We ran hybrid DFT (HSE06) on Fe on Si's site in 3C-SiC (space group F-43m) (3C polytype, charge +1, spin 1/2, about D2d symmetry, nucleus: C with 4 Si at 1.89 Å, 4.74 Å from the atom with the most spin, mean of 8 alike) (remark: the ground state is unsure; may be spin-contaminated) and found that its A_iso(¹³C) is -2.04 MHz, its ¹³C anisotropic hyperfine parameter b (A∥ = a + 2b) is -1.15 MHz, its ∫(ρ↑ − ρ↓) dV over the atom's Voronoi cell is -0.012 electrons, its net s-electron spin within the atom's projector augmented-wave sphere is -0.001 electrons and its atomic p spin population ρp (PAW sphere) is -0.008 electrons.
We ran hybrid DFT (HSE06) on Hf_C in diamond (carbon) (charge -1, spin 1/2, about D2d symmetry, nucleus: C with 3 C at 1.49 Å and 1 Hf at 1.92 Å, 1.92 Å from the atom with the most spin, mean of 4 alike) and found that its A_iso(¹³C) is -9.73 MHz, its ¹³C anisotropic hyperfine parameter b (A∥ = a + 2b) is -0.46 MHz, its ∫(ρ↑ − ρ↓) dV over the atom's Voronoi cell is 0.026 electrons, its net s-electron spin within the atom's projector augmented-wave sphere is -0.002 electrons and its atomic p spin population ρp (PAW sphere) is -0.009 electrons.